| Crystal | Space group | Case | Functional | Remark | Mean phonon-defect scattering rate (2 THz) [ns⁻¹] | Mean phonon-defect scattering rate (3 THz) [ns⁻¹] | Mean phonon-defect scattering rate (4 THz) [ns⁻¹] | Mean phonon-defect scattering rate (6 THz) [ns⁻¹] | Mean phonon-defect scattering rate (8 THz) [ns⁻¹] | Mean phonon-defect scattering rate (12 THz) [ns⁻¹] |
|---|---|---|---|---|---|---|---|---|---|---|
| 3C-SiC | F-43m | Y on C's site, charge +3, Y relaxed off the site, no free-carrier scattering, 1e20 defects/cm³ | PBEsol (partly with r2SCAN force constants) + T-matrix and Boltzmann transport | the same calculation in r2SCAN missed its lab check on dopants that give free carriers; the defect's scattering is probably a little low; from a small supercell, whose images affect the defect strongly | 3.3 | 500 | 56 | 130 | 200 | 190 |